First-principles data

r²SCAN run on silicon (space group No. 227), in tension along [110], other stresses relaxed finished: separation of the neighboring silicon atoms pulled apart most under tensile loading to 12.5% strain = 2.481 Å, separation of the neighboring silicon atoms pulled apart most under tensile loading to 15% strain = 2.506 Å, separation of the neighboring silicon atoms pulled apart most under tensile loading to 17.5% strain = 2.532 Å, separation of the neighboring silicon atoms pulled apart most under tensile loading to 20% strain = 2.558 Å, separation of the neighboring silicon atoms pulled apart most under tensile loading to 22.5% strain = 2.582 Å, separation of the neighboring silicon atoms pulled apart most under tensile loading to 25% strain = 2.604 Å
r²SCAN run on molybdenum disilicide (space group No. 139), C11b structure, under a constant hydrostatic tension of 2 GPa, in tension along [100], other stresses relaxed, stress and strain counted from the hydrostatic state (remark: past the first instability in r2SCAN) finished: separation of the neighboring silicon atoms pulled apart most under tensile loading to 15% strain = 2.764 Å, separation of the neighboring silicon atoms pulled apart most under tensile loading to 16.6% strain = 2.778 Å, separation of the neighboring silicon atoms pulled apart most under tensile loading to 17.5% strain = 2.786 Å, separation of the neighboring silicon atoms pulled apart most under tensile loading to 18.1% strain = 2.791 Å, separation of the neighboring silicon atoms pulled apart most under tensile loading to 18.8% strain = 2.795 Å, separation of the neighboring silicon atoms pulled apart most under tensile loading to 20% strain = 2.802 Å
r²SCAN run on nickel monosilicide (space group No. 62), MnP-type structure, axes b < a < c, in tension along [010], other stresses relaxed finished: separation of the neighboring silicon atoms pulled apart most under tensile loading to 10% strain = 2.770 Å, separation of the neighboring silicon atoms pulled apart most under tensile loading to 12.5% strain = 2.804 Å, separation of the neighboring silicon atoms pulled apart most under tensile loading to 15% strain = 2.830 Å, separation of the neighboring silicon atoms pulled apart most under tensile loading to 15.8% strain = 2.835 Å, separation of the neighboring silicon atoms pulled apart most under tensile loading to 16.6% strain = 2.840 Å, separation of the neighboring silicon atoms pulled apart most under tensile loading to 17.5% strain = 2.844 Å
r²SCAN run on CoSi2 (space group Fm-3m), fluorite-type structure, in biaxial tension in (111), equal strains in the plane, free along its normal finished: d(Si–Si) of the most stretched bond at a biaxial strain of 0% = 2.656 Å, d(Si–Si) of the most stretched bond at a biaxial strain of 0.8% = 2.680 Å, d(Si–Si) of the most stretched bond at a biaxial strain of 2% = 2.716 Å, d(Si–Si) of the most stretched bond at a biaxial strain of 4% = 2.773 Å